compound	space group	functional	largest atomic moment [μB]	magnetisation [T]	lead of parallel spins over the best other order [meV per magnetic atom]
Li2WTcO6 (lithium tungsten technetium oxide)	Pc	r2SCAN+U	1.49	0.00	-161.5
CaEu2H6 (calcium europium hydride)	P-6	r2SCAN	6.60	1.42	10
Li2CuF6	P42/mnm	r2SCAN	0.56	0.00	-9
Fe9Ge3O16	Pm	r2SCAN+U	3.92	0.00	-64.5